{"compound": "an extra C atom in amorphous Ta2N", "system": "in one cell, at the most stable site, with nearby atoms Ta 2.18, Ta 2.21, Ta 2.29, Ta 2.41, Ta 2.43, Ta 2.53, Ta 2.73 Å away, without zero-point energy", "method": "PBEsol on rescaled r2SCAN geometries", "remark": "not checked against measurements; a most stable site has a host atom moved to another place, and a lower one may have been missed; a learned potential made the glass", "E_sol per atom at the most stable site, diamond reference [eV]": -1.26}
{"compound": "one additional Cl atom incorporated in an amorphous Ta4N5 matrix", "system": "averaged over supercells, no ZPE correction", "method": "RPBE on rescaled r2SCAN geometries", "remark": "not checked against measurements; a most stable site has a host atom moved to another place, and a lower one may have been missed; a cell of the glass isn't fully settled; a learned potential made the glass", "solution energy per atom at the most stable site relative to Cl2 gas [eV]": -0.52}
{"compound": "one additional Cl atom incorporated in an amorphous W2C matrix", "system": "in one cell, at the most stable site, with nearby atoms W 2.36, W 2.36, W 2.44, W 2.50, C 2.63, W 2.88 Å away, without zero-point energy", "method": "PBEsol on rescaled r2SCAN geometries", "remark": "not checked against measurements; a site's energy may be too low, if the glass itself settled; a most stable site has a host atom moved to another place, and a lower one may have been missed; a learned potential made the glass", "solution energy per atom at the most stable site relative to Cl2 gas [eV]": 1.00}